Calculated properties

GaN (P63mc) with Sn on 6.25% of the N sites (2.7×10²¹ cm⁻³), periodic array of neutral dopants, at the undoped r2SCAN lattice, no spin-orbit coupling / TASK on r2SCAN geometries (remark: not checked against measurements) / theoretical mean energy of the second-lowest minority-spin impurity band in the gap (above the valence band edge): 1.90 eV / theoretical bottom of the second-lowest minority-spin impurity band in the gap (above the valence band edge): 1.53 eV / theoretical top of the second-lowest minority-spin impurity band in the gap (above the valence band edge): 3.42 eV / filling of the second-lowest minority-spin impurity band in the gap: 83 % / share on Sn of the second-lowest minority-spin impurity band in the gap: 35 % / share on Sn's neighbors of the second-lowest minority-spin impurity band in the gap: 25 %
3C-SiC (F-43m) with Cd on 3.12% of the Si sites (1.5×10²¹ cm⁻³), periodic array of neutral dopants, at the undoped r2SCAN lattice, no spin-orbit coupling / LAK on r2SCAN geometries (remark: not checked against measurements; the valence band edge is ill-defined) / theoretical mean energy of the second-lowest minority-spin impurity band in the gap (above the valence band edge): 0.80 eV / theoretical bottom of the second-lowest minority-spin impurity band in the gap (above the valence band edge): 0.72 eV / theoretical top of the second-lowest minority-spin impurity band in the gap (above the valence band edge): 0.90 eV / filling of the second-lowest minority-spin impurity band in the gap: 4 % / share on Cd of the second-lowest minority-spin impurity band in the gap: 18 % / share on Cd's neighbors of the second-lowest minority-spin impurity band in the gap: 39 %
F-43m 3C-SiC with 1.56% Cd occupancy of the Si site (7.6×10²⁰ cm⁻³), periodic array of neutral dopants, at the undoped r2SCAN lattice, no spin-orbit coupling / LAK on r2SCAN geometries (remark: not checked against measurements; the valence band edge is ill-defined) / theoretical mean energy of the second-lowest minority-spin impurity band in the gap (above the valence band edge): 0.82 eV / theoretical bottom of the second-lowest minority-spin impurity band in the gap (above the valence band edge): 0.73 eV / theoretical top of the second-lowest minority-spin impurity band in the gap (above the valence band edge): 0.91 eV / filling of the second-lowest minority-spin impurity band in the gap: 4 % / share on Cd of the second-lowest minority-spin impurity band in the gap: 18 % / share on Cd's neighbors of the second-lowest minority-spin impurity band in the gap: 39 %
diamond (space group Fd-3m) doped with 1.56 at.% substitutional indium on carbon sites (2.8×10²¹ atoms/cm³), periodic array of neutral dopants, at the undoped r2SCAN lattice, no spin-orbit coupling / HSE06 on r2SCAN geometries (remark: not checked against measurements; the valence band edge is ill-defined) / theoretical mean energy of the second-lowest minority-spin impurity band in the gap (above the valence band edge): 1.25 eV / theoretical bottom of the second-lowest minority-spin impurity band in the gap (above the valence band edge): 1.09 eV / theoretical top of the second-lowest minority-spin impurity band in the gap (above the valence band edge): 1.54 eV / filling of the second-lowest minority-spin impurity band in the gap: 52 % / share on In of the second-lowest minority-spin impurity band in the gap: 26 % / share on In's neighbors of the second-lowest minority-spin impurity band in the gap: 35 %
F-43m 3C-SiC with 1.56% Mg occupancy of the Si site (7.6×10²⁰ cm⁻³), periodic array of neutral dopants, at the undoped r2SCAN lattice, no spin-orbit coupling / r2SCAN (remark: not checked against measurements; the valence band edge is ill-defined) / theoretical mean energy of the second-lowest minority-spin impurity band in the gap (above the valence band edge): 0.54 eV / theoretical bottom of the second-lowest minority-spin impurity band in the gap (above the valence band edge): 0.47 eV / theoretical top of the second-lowest minority-spin impurity band in the gap (above the valence band edge): 0.60 eV / filling of the second-lowest minority-spin impurity band in the gap: 3 % / share on Mg of the second-lowest minority-spin impurity band in the gap: 5 % / share on Mg's neighbors of the second-lowest minority-spin impurity band in the gap: 43 %
Mn-substituted 3C-SiC (F-43m) at a doping level of 1.5×10²¹ atoms/cm³ (3.12% of C lattice positions), periodic array of neutral dopants, at the undoped r2SCAN lattice, site symmetry m, no spin-orbit coupling / TASK on r2SCAN geometries (remark: not checked against measurements; another form is close in energy, and other methods may prefer it) / theoretical mean energy of the second-lowest minority-spin impurity band in the gap (above the valence band edge): 1.46 eV / theoretical bottom of the second-lowest minority-spin impurity band in the gap (above the valence band edge): 1.30 eV / theoretical top of the second-lowest minority-spin impurity band in the gap (above the valence band edge): 1.52 eV / filling of the second-lowest minority-spin impurity band in the gap: 100 % / share on Mn of the second-lowest minority-spin impurity band in the gap: 60 % / share on Mn's neighbors of the second-lowest minority-spin impurity band in the gap: 14 %